When a C atom (bonded to N and 3 C) of intact adsorbed Ta(NtBu)(NEt2)3 on pristine iridium (111) substrate (adsorbed at an areal density of 0.63/nm²) is calculated with r2SCAN on r2SCAN+rVV10 geometries, the ground-state q_Bader(C) is 0.39 e, the Bader charge of C with the core hole (hole charge included) is -0.65 e and the ΔN_Bader of the adsorbate (core-hole state minus ground state, overestimates charge transfer) is 0.61.
When a single Ti atom adsorbed on Ag(110) is calculated with RPBE (remark: the same calculation in r2SCAN+rVV10 missed its lab check on metal adatoms; the adatom is metastable, as it's lower once it enters or rearranges the surface), the adatom adsorption energy, E_ads = E(slab+atom) − E(slab) − E(atom) is -2.831 eV.
When the reaction chd* → cyclo[CH2CHCHCHCHCH]* + H* on Rh(111) precovered with 7.9 CO per nm² (1.01 nm² cell, chd: 1,3-cyclohexadiene) is calculated with harmonic transition-state theory on RPBE//rev-vdW-DF2 (remark: the reactant is unbound in this method, so this means little), the log10 k_f(200 °C) in s⁻¹ is 9.4, the log10 k_f(300 °C) in s⁻¹ is 10.0 and the log10 k_f(400 °C) in s⁻¹ is 10.4.
We ran DFT (r2SCAN) on an extra Ag atom in amorphous SiO2 with one OH group to six Si (charge -1, mean over cells' lowest sites) (remark: the glass is a bond-switching model) and found that its Bader partial charge of silver is 0.29 e and its net spin magnetization is 0.0 Bohr magnetons.
When the aqueous reaction H5FO9Si6 (SMILES F[Si]12O[SiH]3O[SiH]4O[SiH](O3)O[SiH](O[SiH](O4)O1)O2) + H2O → H7FO10Si6 (SMILES O[SiH]1O[SiH]2O[SiH](O1)O[SiH]1O[SiH](O2)O[Si](O)(F)O1) (undissociated molecules at 1 mol/L in pure water, no explicit solvent) is calculated with ωB97M-V/SMD//B3LYP-D4 (remark: checked against only a few measurements), the Gibbs free energy change for the reaction at 25 °C is 9.4 kJ mol⁻¹ and the ΔE_rxn (electronic) is -18.9 kJ mol⁻¹.
We ran ωB97M-V/SMD//B3LYP-D4 on the second transition state in the aqueous cleavage of the In-O bond of In(OH)2(H2O)-OSi(OH)3 (a cluster model of a silicate of In) by HCl (3 further explicit waters, etchant at 1 mol/L, its parts already together, a path on which the metal first binds the new group; at this point: 2 H transfers) and found that its In-O Wiberg bond order (bond to the leaving group) is 0.28, its IAO charge on the central In atom is 1.46 e and its leaving-oxygen IAO charge is -0.92 e.
When W on Ga's site with added H near the interface of amorphous Al2O3 on β-Ga2O3(-201) (7.0 Å into β-Ga2O3 from interface 1) is calculated with HISS (remark: one site in one model; the passivant doesn't stay bonded at the defect; its depth differs with its charge; not checked against measurements), the defect transition energy (+4/+3) measured upward from the top of the β-Ga2O3 valence band is 2.07 eV, the defect transition energy (+3/+2) measured upward from the top of the β-Ga2O3 valence band is 2.91 eV, the defect transition energy (+2/+1) measured upward from the top of the β-Ga2O3 valence band is 4.11 eV and the defect transition energy (+1/0) measured upward from the top of the β-Ga2O3 valence band is 5.20 eV.
We ran r2SCAN+rVV10 on a freestanding (001)-oriented Hf0.5Zr0.5O2 thin film 6 cation layers thick, cut from the ferroelectric orthorhombic Pca2_1 phase (polar axis c, Hf and Zr in alternate planes, 1×2 cell, with 2 × (OH⁻ added on the positive face and H⁺ added on the negative face), doped with 1 Y for Hf and 1 interstitial H per 53 Å² cell, dopants in the outermost cation layer at the polarization's positive face) (remark: not checked against measurements; includes a lasting rearrangement of the host; sensitive to the arrangement of H; the k-mesh can miss a band edge) and found that its ionization energy (IE) of the surface toward which the polarization points is 6.27 eV, its ionization potential of the negatively polarized surface is 5.83 eV, its electron affinity (EA) on the face with positive polarisation charge is 2.12 eV, its P− surface electron affinity is 1.68 eV and its calculated band gap E_g (counting any surface states) is 4.15 eV.
We ran PBEsol on HSE06 geometries on a vacancy of O in rutile TiO2 (space group P42/mnm) (charge 0, spin 1, about C1 symmetry, nucleus: O with 3 Ti at 1.88 to 1.98 Å, 8.35 Å from the atom with the most spin) (remark: the sign means little, as η is near 1) and found that its ¹⁷O NQCC is 0.82 MHz.
When the reaction Zn-O + H2 → Zn-H + H-O of one molecule with one Zn-O bond in non-crystalline InGaZnO4 (at one 2.05 Å bond picked for a low transition state, with the attacked Zn bonded to 4 O, and the leaving O to 2 Ga and 2 Zn at angles of 99°, 113° and 126° to the bond, in the product) is calculated with r2SCAN+rVV10 (remark: a learned potential made the glass; other bonds change too; reducing the cations instead may be far more favourable), the Zn(attacked)–O(leaving) distance is 2.94 angstrom, the Zn–H distance (attacked atom to the molecule's attacking atom) is 1.59 angstrom, the distance between the attacking H of the molecule and the transferred H is 1.62 angstrom and the distance of the transferred hydrogen atom from the leaving oxygen atom is 1.00 angstrom.
We ran DFT (r2SCAN) on Cl on O's site next to Zr on Al's site in α-Al2O3 (space group R-3c) (in its lowest form at each charge) (remark: the pair may not be bound; not checked against measurements) and found that its V_rel (q = +2, E_F = VBM) is 21.5 Å^3, its relaxation volume for q = +2, E_F at the CBM is 37.4 Å^3, its ∂E^f/∂ε_biax, (001) plane, tensile ε > 0, q = +2, E_F = VBM is -455 meV/%, its strain sensitivity of the defect formation energy under [100] uniaxial tensile stress, signed minimum over orientations (q = +2, Fermi level at VBM) is -199 meV/% and its formation energy change per unit tensile strain under [100] uniaxial stress, highest value over orientations, q = +2, E_F at the valence band maximum is -135 meV/%.
We ran r2SCAN+rVV10//rev-vdW-DF2 on the SiBr2I* → SiBrI* + Br* step on ZrSi2(021) with Si termination and axes c < a < b (remark: not checked against measurements) and found that its ΔE of reaction with adsorbates at infinite separation is -0.93 eV.